DFT results

crystal	space group	theory	magnetic moment [μ_B/atom]
BaCu	R-3m	rev-vdW-DF2	0.00
Mg8Cd8OSe8S7	Cm	HSEsol	0.00
PtGe64	R-3m	PBEsol	0.00
Ta₄GeB	P4/nbm	r2SCAN	0.00
ordered In₀.₅Al₀.₅Bi	I-42d	PBEsol	0.00
CoCu₃Si₈P₁₂	P1	r2SCAN	0.00
Hf₆Rh₇Al₁₆	Fm-3m	r2SCAN	0.00
Sc₂Mg₃Tl₃	Pmmm	r2SCAN	0.00
Ti₃VGa₂N₂	P3m1	r2SCAN	0.00
MgCd₂ZnTe₄	I-4	rev-vdW-DF2	0.00
ilmenite-type LN	R-3	HSE06	0.00
Ra₈In₈O₁₉	Cm	HSE06	0.00